Calculated properties

[r²SCAN] CoSn in P63/mmc, (10-10) surface, 10.0 Å film: surface formation energy = 1.4 J/m²
[optB86b-vdW] IrCs2ClBr5 in I4mm, no. 107, neutral cesium-site vacancy, 36-atom simulation cell, with respect to the elemental phases (remark: doubtful: it includes the strain energy of another functional's geometry): formation energy = 5.0 eV
[PET-OMAD-S (machine-learned potential)] Mo2VB2 (101) surface in P4/mbm, no. 127, 5.5-Å-thick slab: surface formation energy = 3.7 J/m²
[r²SCAN] Sn2Ag3Au7 in P2/m, no. 10: near-Fermi-level density of states (DOS, window half-width ≈ 0.4 eV) = 0.345 states/eV per atom
[r²SCAN] Ba2CuO3 in Immm, F substituting for O (next to 2 Cu), 1 in 15: substitutional energy = -1.8 eV
[HSE] double perovskite RhZnLa2O6 (010) surface, 8.5-Å-thick slab: calculated electronic band gap = 1.5 eV
[r²SCAN] Ca5Mg3C16 in Fmmm: hole effective mass (harmonic mean over directions) = 1.543 mₑ
[GGA-PBEsol] Ni3Ti5 in P4/mmm, no. 123, titanium-site manganese (14-fold site), 1 of 20 replaced: substitutional energy = 0.5 eV
[HSE] CoI3 in R-3, no. 148, ultrathin sheet, number of layers: 1: calculated lowest direct band-gap energy E_dir = 1.881 eV
[HSE] tetragonal SiS2 in I-42d, Bi substituting for Si, 1 in 16: calculated widest band gap in the vicinity of the Fermi level = 1.838 eV, calculated HOMO-LUMO energy gap ΔE_HL = 0.786 eV, total magnetic moment per cell = 1 Bohr magnetons, maximum local spin moment = 0.144 Bohr magnetons
[revPBE0] CaC2-III: calculated widest band gap in the vicinity of the Fermi level = 4.432 eV, calculated HOMO-LUMO energy gap ΔE_HL = 4.432 eV
[r²SCAN] Zr2TiS6 in C2/m: hole effective mass (harmonic mean over directions) = 0.344 mₑ
[HSE] kyanite (Al2SiO5), silicon-site iron (site 2 of 2), 1 of 4 replaced: calculated widest band gap in the vicinity of the Fermi level = 2.589 eV, calculated HOMO-LUMO energy gap ΔE_HL = 1.779 eV, total magnetic moment per cell = 4 Bohr magnetons, maximum local spin moment = 3.450 Bohr magnetons [experiment: undoped Al2SiO5 (kyanite, P-1): band gap 9.4 eV (300 K, normal-incidence specular reflectance)]
[SevenNet-l3i5 (machine-learned potential)] Au4Pt in I4/m, no. 87, neutral native platinum interstitial, 30-site supercell, μ_Pt at the Pt-rich limit: formation energy = 3.1 eV
[GGA-PBEsol] Ga2In6TeSe7, neutral indium-site vacancy (site 3 of 6) in a sheet, supercell size: 32 atoms: workfunction = 5.4 eV
[v2-sregTM] In3Ir2, (0001) slab, film thickness ~11 Å: calculated electronic band gap = 0.0 eV
[r²SCAN] W3Nb5 (110) surface in P4/mmm, no. 123, 11.4-Å-thick slab: average nearest-neighbor distance = 2.733 Å, extent of the slab's atomic coordinates along the surface normal = 9.140 Å, shortest nearest-neighbor distance = 2.700 Å
[HSE06+D3(BJ)] Sn4TaSe10 in P-3m1, no. 164, tin-site antimony (site 2 of 2), 1 of 12 replaced: near-Fermi-level density of states (DOS, window half-width ≈ 0.4 eV) = 0.169 states/eV per atom
[MACE-MPA-0 (machine-learned potential)] AlPd3Ag5 in Imm2, no. 44: heat of formation = -0.2 eV per atom
[r²SCAN] Au8Sb in I4/mmm, (100) surface, 8.9 Å film: average nearest-neighbor distance = 2.784 Å, extent of the slab's atomic coordinates along the surface normal = 7.147 Å, shortest nearest-neighbor distance = 2.740 Å
[WC] Bi2Mg3 in R-3c, no. 167: calculated electronic band gap = 0.0 eV [experiment: Bi2Mg3 (amorphous): band gap 0.15 eV (film)]
[WC] AgZr2Sc6 (10-10) surface in P-62m, no. 189, 7.3-Å-thick slab (remark: doubtful: it includes the strain energy of another functional's geometry): surface formation energy = 1.7 J/m²
[GGA-PBEsol] Fe2Co3Ni2, (100) film, about 8 Å thick (on the ordered crystal's own axes), with Ru for the outermost Fe: workfunction = 4.5 eV
[PET-OMat-S (machine-learned potential)] spinel Mg2GeO4, germanium-site gallium, 1 of 8 replaced: substitutional energy = 1.5 eV
[PET-MAD-S 1.6 (machine-learned potential)] AlCuAg2 (110) surface in P4mm, no. 99, 8.5-Å-thick slab: surface formation energy = 1.1 J/m²
[AM05] CuAu2Pd2 in C2/m, no. 12, palladium-site cadmium (next to 7 Au, 3 Cu and 2 Pd), 25% Cd doping: near-Fermi-level density of states (DOS, window half-width ≈ 0.4 eV) = 0.398 states/eV per atom
[r²SCAN+D3(BJ)-ATM+SOC] Ba2SrAg6 in P-31m: near-Fermi-level density of states (DOS, window half-width ≈ 0.4 eV) = 0.392 states/eV per atom
[GGA-PBEsol] Ga6P2AsSb3 in P3m1, no. 156, neutral antimony antisite on the phosphorus site (site 1 of 2), 36-atom simulation cell, with respect to the elemental phases: formation energy = 0.3 eV
[GGA-PBEsol] Zn2Pd2La in Fmmm, no. 69: bulk modulus K = 100 GPa
[PET-MAD-S 1.6+D3(BJ) (machine-learned potential)] HBiSe2O6 in Cc, sheet, 1 layer: cleavage energy = 0.3 J/m²
[r²SCAN] Al2Ta3C in P4132, no. 213, carbon-site chlorine, 1 of 4 replaced: cell parameter a = 7.139 Å, average nearest-neighbor distance at the 6-coordinate dopant site = 2.402 Å, ΔV_atom/V_atom = 3.471 %
[r²SCAN] Sn2Pd4ScMg (11-20) surface in R-3m, no. 166, 4.6-Å-thick slab: near-Fermi-level density of states (DOS, window half-width ≈ 0.2 eV) = 0.535 states/eV per atom